First-principles data

Within PBEsol, CdHg4SeTe4 (space group P1) is found to have a cell volume per atom of 33.3 Å³ per atom. A (010) slab of Y2Ni2Ga (space group No. 71) (13.2 Å film) was studied in HSE06, where its calculated bandgap energy equals 0.00 eV. Within r2SCAN, a (101)-oriented slab of LaRu2Sb2 (about 8 Å thick (on the ordered crystal's own axes), with As for the outermost Sb) is found to have a N(E) within ~0.2 eV of E_F of 0.461 states/eV per atom, a spin polarisation of the electronic states near the Fermi level of -12.13 % and a highest spin magnetic moment among all atomic sites of 0.638 μ_B. A (101) slab of NiCuIn4 (space group No. 123) (10.7 Å film) was studied in HSE06 (remark: doubtful), where its N(E) within ~0.2 eV of E_F equals 0.384 states/eV per atom. Ba4HfRu3O12 (space group No. 166) was studied in PBEsol, where its formation energy per atom equals -2.34 eV/atom. Within PBEsol+D3, Sr3AsSb (space group Pmmn) is found to have a harmonic average of the effective mass of holes over crystal directions of 0.754 mₑ, a Hill shear modulus of 21.10 GPa, an aggregate Young's modulus Y (VRH) of 53.34 GPa, a Poisson's ratio (Voigt–Reuss–Hill average) of 0.264, an isotropic aggregate V_P of 3.809 km s⁻¹ and a transverse sound velocity v_t of the polycrystalline aggregate of 2.157 km s⁻¹. Within r2SCAN, CaY2Rh9 (space group No. 12) is found to have a lattice parameter a of 9.079 Å, a unit cell dimension b of 5.242 Å and a lattice constant c of 9.164 Å. Within HSE06, a neutral H interstitial (H_i) in MgZr2Al (space group No. 139) (32-atom cell, from the pure elements) (remark: doubtful: it includes the strain energy of another functional's geometry) is found to have a formation energy E_f of -0.57 eV. Ti2MoSb (space group No. 123) was studied in PBEsol (remark: without LO-TO splitting), where its highest Γ-point phonon frequency equals 285 cm-1. Within HSE06, CsPdTe (space group No. 12) is found to have a N(E) within ~0.2 eV of E_F of 0.217 states/eV per atom. A (11-20) slab of K2AgCoH6 (space group No. 164) (11.2 Å film) was studied in BLYP, where its calculated bandgap energy equals 1.41 eV. CaMgGe (space group No. 129) was studied in r2SCAN (remark: doubtful), where its CBM effective mass equals 0.27 mₑ. Ti substituting for Hf (Ti_Hf) in CaHfCu4Al2 (space group No. 187) (1 in 4) was studied in r2SCAN+SOC, where its energy of substitution equals 0.25 eV. Within PBEsol+DMFT, Ti substituting for Zr (Ti_Zr) (13-fold site) in Zr6FeSb2 (space group No. 189) (8.33% Ti) is found to have a maximum long-time d-shell magnetic moment in the paramagnetic phase of 0.390 μ_B and a largest instantaneous d-shell magnetic moment of 1.815 μ_B. Within PBEsol, a (110)-oriented slab of Co2Pt (about 7 Å thick ({100} on the underlying cubic axes), with Fe for the outermost Co) is found to have an E_vac − E_F of 5.04 eV. Within CHGNet 0.3.0+D3(BJ) (machine-learned potential), In2Ta2CO7 (space group P1) (middle pair) is found to have a pair interaction energy E_int (negative values indicate attraction) of 0.068 eV. A (001) slab of Hf2Zn3 (space group No. 63) (8.4 Å film) was studied in PBEsol, where its surface energy γ equals 1.85 J/m2. The (0001) surface of LaYO3 (space group R-3) (10.2 Å film) was studied in PBEsol, where its surface energy γ equals 1.00 J/m2. Within r2SCAN, NaCeSe2 (space group No. 166) is found to have a magnetic moment of 0.25 μB per atom. A (010) slab of Ga2AlBAs4 (space group No. 8) (7.7 Å film) was studied in r2SCAN, where its surface energy γ equals 0.67 J/m2. Within vdW-DF2, Zn substituting for Co (Zn_Co) in NbCoB2 (space group No. 62) (1 in 8) is found to have a N(E) within ~0.4 eV of E_F of 0.523 states/eV per atom. Cl substituting for Se (site 2 of 2) in InGa5Se2S4 (space group Cm) (1 in 6) was studied in HSE06+D3(BJ), where its calculated largest E_g near the Fermi energy equals 1.429 eV and its calculated electronic gap between occupied and empty levels equals 0.000 eV. Within r2SCAN, a (001) slab of CaBi2O4 (space group No. 12) (18.3 Å film) is found to have an EA of 3.46 eV. Within PBEsol, Al5Ga3P4As4 (space group No. 1) is found to have an average distance from Ga to its 6 nearest neighbors of 2.597 Å.